{"formula": "PbSn4Si3", "sg": "R3m", "xc": "HISS", "average volume per atom [A^3/atom]": 29.1}